Calculated properties

Q: What does GGA-PBEsol give for the (100) face of orthorhombic Al2 Co1 Ni1 in Pmma (film thickness 4.0 Å)?
A: The DOS near EF (about ±0.2 eV) is 0.789 states/eV per atom.

Q: What does GGA-PBEsol give for a (101) film of TiH2 (about 8 Å thick, with Cl for the outermost H)?
A: The distance between the outermost atomic planes is 8.461 Å and the distance from a substituted site to the nearest host atom in the film is 2.393 Å.

Q: What does GGA-PBEsol give for Vac_{Pb}⁰ (site 2 of 2) in tetragonal O6 Pb2 Ti1 Zr1 in P4mm (30-atom supercell)?
A: The mean outward NN displacement Δr around the defect is 0.090 Å and the max. displacement of host atoms is 0.375 Å.

Q: What does HSEsol give for a 2D sheet of In2 S1 Se1?
A: The theoretical largest eigenvalue gap in the neighborhood of the Fermi level is 2.210 eV and the theoretical energy of the lowest unoccupied state relative to the highest occupied state is 2.210 eV.

Task: estimate the GGA-PBE result for hexagonal GeSb₂Te₄ in R-3m (remark: doubtful).
Answer: DOS near EF (about ±0.2 eV) 0.298 states/eV per atom

Task: estimate the PBE+D3(BJ) result for a 2D sheet of orthorhombic Sb2 Se3 in Pnma (1L nanosheet).
Answer: cleaving energy 0.56 J/m²

Q: What does SevenNet-l3i5+D3(BJ) (machine-learned potential) give for the (010) surface of GeSiN2O in Cm (7.5 Å film)?
A: The surface energy σ is 2.18 J/m².

Task: estimate the GGA-PBE result for In2ScGaAl4N8 in Cm.
Answer: mean atomic volume 12.6 Å^3/atom

Task: estimate the SCAN result for the (100) face of D022-TiGa₃ (film thickness 7.6 Å).
Answer: WF 4.53 eV

Task: estimate the GGA-PBEsol result for the (11-20) face of rhombohedral Bi1 S2 Tl1 in R-3m (film thickness 8.2 Å).
Answer: E_vac − E_VBM 4.73 eV

Q: What does GGA-PBEsol give for the (11-20) face of trigonal Bi1 In1 Ni1 Zn1 in P3m1 (film thickness 6.4 Å)?
A: The surface energy σ is 0.85 J/m².

Q: What does AM05 give for the (010) surface of Li2PdO2 in Immm (3.8 Å film)?
A: The CBM depth below vacuum is 2.66 eV.